Calculated properties

cubic BP in F-43m, no. 216, Y substituting for B at the (111) coherent twin boundary, rotation twin, q = 0 by PBEsol on rescaled r2SCAN geometries (VASP) (remark: not checked against measurements; a lower structure may be missing) => segregation energy at the site closest to the fault plane (negative = bound) 0.110 eV, segregation energy at the lowest-energy site near the fault (negative = bound) -0.299 eV
Zr in place of one Si atom in the top plane of the Co/Si-terminated CoSi(100) surface by BEEF-vdW on rescaled rev-vdW-DF2 geometries (remark: the same calculation in rev-vdW-DF2 missed its lab check on pure metals) => segregation energy ΔE_seg referenced to a like site 4.4 Å beneath the surface (negative values favour this site) -1.34 eV
cubic Au in Fm-3m, no. 225, Pb substituting for Au at the (111) coherent twin boundary by r2SCAN (VASP) (remark: not checked against measurements) => segregation energy at the site closest to the fault plane (negative = bound) -0.062 eV
cubic Pt in Fm-3m, no. 225, H in an interstitial site at the coherent twin boundary with (111) twin plane by DFT-r2SCAN (remark: not checked against measurements) => E_seg at the most favorable fault site, negative for attraction to the fault -0.074 eV
cubic AlN in F-43m, no. 216, As_Al at the ISF on the (111) plane, net charge 0 e by HSE06 on r2SCAN geometries (VASP) (remark: not checked against measurements; a lower structure may be missing) => segregation energy at the site closest to the fault plane (negative = bound) 0.111 eV, segregation energy at the lowest-energy site near the fault (negative = bound) -0.196 eV
cubic Si in Fd-3m, no. 227, V substituting for Si at the (111) coherent twin boundary, net charge +1 e by DFT-r2SCAN (remark: not checked against measurements; the charge may not stay on the guest; the cell has no gap, so the charge may not stay on the guest) => segregation energy at the site closest to the fault plane (negative = bound) 0.020 eV, segregation energy at the lowest-energy site near the fault (negative = bound) -0.014 eV
InP in F-43m, interstitial He at the coherent twin boundary on (111), a rotation twin, charge 0 by r2SCAN (VASP) (remark: not checked against measurements) => E_seg at the most favorable fault site, negative for attraction to the fault -0.171 eV
hexagonal Ti in P6_3/mmc, no. 194, cadmium on a titanium site at an I2-type (0001) stacking fault by PBEsol on r2SCAN geometries (remark: not checked against measurements) => segregation energy at the site closest to the fault plane (negative = bound) -0.307 eV
Ag in Fm-3m, interstitial He at the intrinsic stacking fault on (111) by r2SCAN (VASP) (remark: not checked against measurements) => E_seg at the most favorable fault site, negative for attraction to the fault -0.044 eV
In in place of one Al atom 2.9 Å below the Al-terminated NiAl(100) surface by RPBE on rescaled rev-vdW-DF2 geometries (remark: the same calculation in rev-vdW-DF2 missed its lab check on pure metals) => segregation energy ΔE_seg referenced to a like site 5.7 Å beneath the surface (negative values favour this site) -0.19 eV
InAs in F-43m, Mn on In's site at the intrinsic stacking fault on (111), charge -1 by HSE06 on r2SCAN geometries (VASP) (remark: not checked against measurements; uncertain by about 0.005 eV from the potential step across the fault) => dopant segregation energy at the site closest to the fault plane, taken from the side of the polar fault with the lower dopant energy, negative values meaning segregation is favored 0.010 eV, minimum segregation energy over sites near the planar fault, for the side of the polar fault on which the defect has the lower energy, negative if bound to the fault -0.004 eV
one niobium atom incorporated on the cobalt sublattice of CoSi2 at 1.9 Å below the Co/Si-terminated (110) face, Nb shifts off the site during geometry optimization by BEEF-vdW on rescaled rev-vdW-DF2 geometries (remark: the same calculation in rev-vdW-DF2 missed its lab check on pure metals; reference state: metastable, as the impurity lies lower away from the site) => segregation energy ΔE_seg referenced to a like site 3.8 Å beneath the surface (negative values favour this site) -0.56 eV